formula & symmetry & system & theory & remark & change in the relaxed work of separation per Ni atom (its segregation energy from the crystal to the new surface, negative if it embrittles) [eV] & relative change in the relaxed work of separation (from the pure crystal's) [%] \\
\hline
Cu & Fm-3m & (100) cleavage through a layer of substitutional Ni on Cu sites, 3.92 Ni atoms/nm² (1 per 4 primitive surface cells), charge-neutral supercell, cleaved between atomic layers 1.79 Å apart & r2SCAN+rVV10 on r2SCAN geometries & the same calculation in r2SCAN missed its lab check & 0.39 & 6.0 \\